LDA predicts that ScNbMoGa (P4mm) (remark: without LO-TO splitting) has a highest phonon wavenumber at q = 0 (without LO–TO splitting) of 274 1/cm.

MS-PBEl gives CuMn (P4/mmm) (on the lattice of MnPd) an average DOS within approximately ±0.4 eV of the Fermi level of 0.513 states/eV per atom and a maximum atom-resolved spin moment of 4.055 μB.

optB88-vdW gives Al3CuRh2 (P4/mmm) an atomic volume of 13.7 A^3/atom.

r²SCAN predicts that Cd2RuTi3 (P4/mmm) (remark: doubtful) has an atomic volume of 17.3 A^3/atom.

r2SCAN+D3(BJ) gives GaIn3Se3S (Cm) (at 6 GPa) an atomic volume of 24.0 A^3/atom.

GGA-PBEsol predicts that Al3Ga4PAs6 (R3m) (+3% uniaxial strain along [0001], other dimensions held) (remark: without LO-TO splitting) has a highest phonon wavenumber at q = 0 (without LO–TO splitting) of 391 1/cm.

GGA-PBEsol gives NbBaNO2 (P4mm) a c33 of 102.6 GPa, a c44 of 82.91 GPa, a νH of 0.240, a longitudinal sound velocity vl (polycrystalline) of 5.862 km/s, a polycrystalline shear wave velocity of 3.427 km/s and a θD from elastic constants of 467.8 K.

optB88-vdW predicts that CuCdOS (P4/nmm) (+0.75% biaxial strain in the (100) plane) has an average DOS within approximately ±0.2 eV of the Fermi level of 0.341 states/eV per atom, an energy difference ΔE with respect to the unstrained lattice of 0.351 meV atom⁻¹ and an average in-plane normal stress (+ tensile, − compressive) of 0.580 GPa.

HSE gives K2GeBr4 (C2/m) a ⟨d⟩ from the Ge site to its 6 NNs of 2.838 Å.

r2SCAN+SOC predicts that Rh5Ta3 (Amm2) (on the lattice of Mo3Rh5) (remark: doubtful: the average over energy may be far from the value at the Fermi level itself, and can even change the other way) has an average DOS within approximately ±0.2 eV of the Fermi level of 0.725 states/eV per atom.

r2SCAN+rVV10+SOC predicts that ZnRhIn2 (P4/mmm) has an atomic volume of 17.2 A^3/atom.

SevenNet-l3i5 (machine-learned potential) predicts that TaTi3O7 (C222_1) (remark: without LO-TO splitting) has a highest phonon wavenumber at q = 0 (without LO–TO splitting) of 616 1/cm.

HSE03 predicts that Al3Ta5ZrC3 (Cm) has an atomic volume of 14.6 A^3/atom.

OFR2 predicts that SnPdY2 (Amm2) has an E_form of -0.84 eV per atom.

GGA-PBEsol gives Zn4Cu2Mg (I4/mmm) a lowest q = 0 optical phonon frequency ν_opt (minus sign if imaginary) of 82.23 1/cm, an ab-plane electron-phonon resistivity at 300 K of 7.487 μΩ·cm, a phonon-limited resistivity along the c axis at 300 K of 11.34 μΩ·cm, a dimensionless electron–phonon coupling λel-ph of 0.391 and an electron mean free path λ (300 K) of 12.66 nm.

GGA-PBEsol gives Ca4BiTe2Br (I4/mmm) (remark: doubtful) an ε(0) of 14.7.

r²SCAN gives LiNa2H3I2ClBr3 (P1) an orientationally averaged electronic relative permittivity εr,∞ of 2.628 and a static refractive index n(0) averaged over directions of 1.621.

LDA gives Ga2BP3 (Imm2) an E_form of -0.31 eV per atom.

GW (G0W0 from r2SCAN) predicts that BeCd3S2Se2 (R3m) (-0.5% biaxial strain in the (10-10) plane) has a theoretical VBM–CBM gap of 1.96 eV.

r2SCAN-L predicts that AuNa2F (R-3m) has an E_form of -1.47 eV per atom.

PET-OMat-S (machine-learned potential) gives GaRu2Ge (Fm-3m) a lowest q = 0 optical phonon frequency ν_opt (minus sign if imaginary) of 145.7 1/cm.

r²SCAN predicts that Al5P2As2Sb (Imm2) has a lattice parameter a of 4.028 Å, a b lattice parameter of 4.029 Å, a lattice constant c of 28.43 Å, a density of 3.372 g/cc and an average nearest-neighbor distance ⟨dNN⟩ of 2.447 Å.

TASK predicts that Co2GeS4 (I-42m) has an electron effective mass of 1.02 m_0.

PET-OMat-S (machine-learned potential) gives Cs2MoF5 (P4/mmm) (remark: not the ground state) a c44 of 6.56 GPa, a νH of 0.283, a longitudinal sound velocity vl (polycrystalline) of 2.913 km/s, a polycrystalline shear wave velocity of 1.603 km/s and a θD from elastic constants of 182.9 K.